[r2SCAN meta-GGA] Zr2GaN (R3m), (11-20) surface, 8.1 Å film: E_surf = 1.83 J m⁻²
[PET-OMat-S (machine-learned potential)] LaAuN (P4/nmm), (100) surface, 7.3 Å film: E_surf = 1.01 J m⁻²
[r2SCAN meta-GGA] (0 0 1)-oriented CrRh2 surface (Cmcm), 10.5-Å-thick slab: E_surf = 2.50 J m⁻²
[HSE06 hybrid DFT] (0 1 0)-oriented BaZnGa surface (Pnma), 7.3-Å-thick slab (remark: doubtful: it includes the strain energy of another functional's geometry): E_surf = 0.59 J m⁻²